Simulation summary

At the DFT-r2SCAN level, tetragonal LiMn2HS2 (#119) shows a maximum local magnetic moment of 3.67 Bohr magnetons, a saturation magnetization of 0.00 T and an E(lowest non-FM order) − E(FM) of -395 meV per magnetic atom.